Simulation summary

When a surface Mo atom (bonded to O and 10 Mo, and to O of the adsorbate; 1.1 Å below the adsorbate-free surface's top heavy atom) beside reacted acetylacetone (enol) (split into C5H7O2 (on Mo) and H (on Mo)) on p(2×1)-O/Mo(110) (0.5 ML, threefold hollow) (adsorbed at a surface density of 0.89 × 10¹⁴ per cm²) is calculated with PBEsol ΔSCF on r2SCAN+rVV10 geometries (remark: its lab check passed, but had no case like this; other products may be lower), the E_B(Mo 3d5/2) (E_F = 0, calibrated to one experimental line) is 228.11 eV and the Mo 3d5/2 core-level shift with respect to the substrate line is 0.21 eV.